Cs₂VI₅Cl (Cm, #8) by r2SCAN+U+rVV10 -> net spin moment 0.11 μB per atom
FeNi₆Pd (P4/mmm, #123) by r2SCAN -> net spin moment 0.94 μB per atom
NaBa₄Mn₂O₉ (P321, #150) by r2SCAN+U -> net spin moment 0.31 μB per atom
BaMgCoGa₂ (P4/mmm, #123) by r2SCAN -> net spin moment 0.18 μB per atom
Y₈RhCu₂ (C2/m, #12) by r2SCAN -> net spin moment 0.06 μB per atom
K3Cu2MgCl9 (P-3m1) by r2SCAN -> net spin moment 0.00 μB per atom
BaAcCrO4 (I4mm) by r2SCAN+U -> net spin moment 0.00 μB per atom
Sc₂MnFe₃ (P6₃/mmc, #194) by r2SCAN -> net spin moment 0.00 μB per atom
KPbCrCl6 (P312) by r2SCAN+U+rVV10 -> net spin moment 0.00 μB per atom
FeNi3P2 (Ibam) by r2SCAN -> net spin moment 0.00 μB per atom
C10H14MnN4O8 (P-1) by r2SCAN+rVV10 -> net spin moment 0.14 μB per atom
MnPt₂Zn (P4/mmm, #123) by r2SCAN -> net spin moment 0.00 μB per atom
Sc₆PdZn₃ (P2₁/m, #11) by r2SCAN -> net spin moment 0.10 μB per atom
CoMn₂TiO₆ (R3, #146) by r2SCAN+U -> net spin moment 0.50 μB per atom
ZrCoGa (P-62m, #189) by r2SCAN -> net spin moment 0.00 μB per atom
VMnCoAl (P4mm, #99) by r2SCAN -> net spin moment 0.05 μB per atom